- Fe1 Lu3 O6 [Cmc2₁]: HSE06 highest spin magnetic moment among all atomic sites 4.056 μ_B, optical transition energy (median) 11.23 eV
- SnPb4S2Te3 [I4mm]: r2SCAN computed direct band gap 0.259 eV